First-principles data

crystal & case & method & remark & result \\
\hline
amorphous phase of In-Ga-Zn-O with 1:1:2 cation stoichiometry & O atom (neighbours Ga at 1.88 Å (which has 3 O), Ga at 1.88 Å (4 O), In at 2.17 Å (4 O); 5.83 Å from the defect) at an O vacancy (charge +1; the missing O was bonded to 2 Ga and 1 Zn; nearest metals Ga at 1.9 Å, Zn at 2.3 Å, Ga at 2.4 Å, Zn at 3.1 Å and Ga at 3.5 Å) & LAK on r2SCAN geometries & a learned potential made the glass; this form is never the stable one in HSE06 & site-projected s spin magnetisation (PAW sphere) 0.011 electrons; p-electron spin moment of the atom within its PAW sphere 0.051 electrons \\
cubic diamond (C) & substitutional tin dopant paired with hydrogen in an interstitial position, energetically preferred configuration in each charge state & HSE06 & the pair may not be bound & P$_{min}$ (q = 0), lowest principal value of the elastic dipole tensor P$_{ij}$ (P > 0 for expansion) 47.6 eV; median of the three elastic dipole tensor eigenvalues for the defect with charge 0 (positive when the crystal tends to expand) 56.3 eV; maximum eigenvalue of the elastic dipole tensor P$_{ij}$ for q = 0 (positive = expansive) 82.0 eV \\
Zn-alloyed SrHfO$_3$ perovskite with 1 Zn on the Sr sublattice per 8 formula units & stress-free, space group Pm & r2SCAN+rVV10 & not checked against measurements & maximum deviation of oxygen from its ideal crystallographic position 0.80 Å \\
amorphous indium zinc oxide with an atomic In:Zn ratio of 2:1 & In atom (bonded to 6 O; 3.34 Å from the defect) at an O vacancy (charge 0; the missing O was bonded to 4 In; nearest metals In at 2.0 Å, In at 2.0 Å, In at 2.5 Å, In at 2.6 Å and In at 3.3 Å) & r2SCAN & not checked against measurements; a learned potential made the glass; it may ionize in a larger cell; includes a lasting rearrangement of the glass; with the core hole its sign may differ & In 1s BE shift (initial state only) vs. mean In BE of the defect-free film 0.37 eV; initial-state ΔBE(In 1s) vs. the same atom without the defect 0.15 eV \\
amorphous Ga-Zn oxide (Ga:Zn = 5:1) & Zn atom (with a share of the trapped electrons; neighbours O at 1.96, 2.01 and 2.04 Å; nearest metal Ga at 2.54 Å; 2.29 Å from the defect) at interstitial H (charge -1; as a hydroxyl; nearest metals Zn at 2.3 Å, Ga at 2.3 Å, Ga at 2.4 Å, Ga at 2.7 Å and Ga at 3.0 Å) & r2SCAN & not checked against measurements; a learned potential made the glass; metals trap two of the electrons; includes a lasting rearrangement of the glass; without the cell's charged background, about 0.2 eV higher per unit of positive charge; with the core hole its sign may differ & Zn 1s BE shift (initial state only) vs. mean Zn BE of the defect-free film 0.40 eV; initial-state ΔBE(Zn 1s) vs. the same atom without the defect 0.47 eV \\
α-cristobalite SiO2(101) with 4.9 single silanols per nm² & N atom (in C8H17CoN2; bonded to 2 C and Co; accepting an H bond from O; one of 2 alike) of the adsorbed product of the step O-H* + Co(iPr-amd)2 → O-Co(iPr-amd)* + HiPr-amd (iPr-amd = N,N'-diisopropylacetamidinato), coverage 0.61 per nm² & r2SCAN+rVV10 & the product may have lower forms & shortest N–C bond length 1.35 Å; largest bond length d(N–C) 1.46 Å; r(N-Co) 2.03 Å; accepted H-bond length (H···acceptor, O donor) 1.91 Å; height z (z = 0 at the top heavy atom of the adsorbate-free surface) 1.9 Å \\
reaction intermediate for Si–O bond cleavage by OH⁻ in the SiO$_2$ cluster model Si(OSiH$_3$)(OH)$_2$-OSiH$_3$ in aqueous solution & 4 further explicit waters, etchant at 1 mol/L, associative path; at this point: adduct & ωB97M-V/SMD//B3LYP-D4 & - & Wiberg bond index (WBI) for the Si-O bond to the departing group 0.51; IAO atomic charge at the Si centre 1.85 e; charge of the departing O atom in the intrinsic atomic orbital basis -1.02 e \\
amorphous phase of In-Ga-Zn-O with 2:1:1 cation stoichiometry & O atom (bonded to 2 In, 1 Ga and 1 Zn; 3.83 Å from the defect) at interstitial H (charge +1; as a hydroxyl; nearest metals Zn at 2.5 Å, In at 2.6 Å, Zn at 2.7 Å, Ga at 2.9 Å and Zn at 2.9 Å) & HSE06 on r2SCAN geometries & such values missed their lab check; a learned potential made the glass; includes a lasting rearrangement of the glass & ¹⁷O quadrupolar coupling constant C_Q -3.88 MHz \\
bare GaN(10-10) & ordered monolayer of the amine C10H6F17N (R-NH2 → RNH2*, R = 1H,1H,2H,2H-perfluorodecyl), 2.03 molecules per nm², 1 per cell & r2SCAN+rVV10 on rev-vdW-DF2 geometries & not checked against measurements; protons moved, so the layer isn't quite the equation's product & energy of reaction per attached molecule starting from the unfunctionalised substrate and the gas (negative if downhill) -3.22 eV \\
F-43m 3C-SiC with Zn impurities filling 6.25% of the C sites (N_Zn = 3.0×10²¹ cm⁻³) & periodic charge-neutral doping, pristine r2SCAN lattice constants, SOC not included & LAK on r2SCAN geometries & not checked against measurements; the conduction band edge is ill-defined & doping-induced shift of the lowest level of the split conduction band edge (minority spin) -0.256 eV; spectral weight (SW) of the lowest-energy minority-spin level arising from CBM splitting 28 %; dopant-induced shift ΔE of the second-lowest sublevel of the minority-spin conduction-band edge 0.338 eV; CBM spectral weight in the second lowest of its split levels (minority spin) 63 % \\
rocksalt CaO with 1 Ca replaced by Sr in a supercell of 16 formula units & stress-free, space group Im-3m, pseudocubic axes a ≤ b ≤ c, single domain at 0 K and fixed strain & LDA & not checked against measurements & c-axis large-signal dielectric constant κ for a ±1 MV/cm field swing 15.6; induced dipole moment per unit volume along c in a 1 MV/cm field 1.29 μC cm⁻²; ESD at 1 MV/cm along c 0.65 J/cm³ \\
gaseous Mo(C2H5)2Cl2 & - & PBE0-D3(BJ)//ωB97X-D3(BJ) & the singlet is spin-contaminated, so the true gap may be twice this & E$_S$ − E$_T$ 38.4 kJ/mol \\